Simulation summary

rhombohedral molybdenum disulfide, +2.4% axial strain along [11-20] at fixed cross-section by GW (G₀W₀@PBE) => calculated minimum direct band gap 2.152 eV
orthorhombic InTaO4 (indium tantalate) (space group Cmc21), constrained to the TlTaO4 lattice by HSE06@PBE => calculated minimum direct band gap 3.166 eV
γ-SnF2 (space group P41212), +3% uniaxial strain along [001] by DFT (PBEsol) => calculated minimum direct band gap 3.670 eV
wurtzite silicon carbide by PBE+D3(BJ) => calculated minimum direct band gap 3.944 eV; vs experiment: SiC (3C, F-43m): smallest direct gap = 6.0 eV (298 K)
Ba2LaSbO6 (space group R-3), +1.5% shear strain between [1-100] and [11-20] by HSE06@PBE (remark: doubtful: the k-points may have missed a band edge, or a crossing of bands) => calculated minimum direct band gap 6.021 eV
monoclinic Al8Te2Se3S3 (space group Cm), biaxial ε∥ = -0.75%, (100) plane by r²SCAN+D3(BJ) => calculated minimum direct band gap 1.452 eV
monoclinic ordered Mg0.75Zn0.25O (space group Cm) by HSE06@PBE => calculated minimum direct band gap 4.219 eV
trigonal Mg4GeSiO8 (space group P3m1) by WC => calculated minimum direct band gap 3.990 eV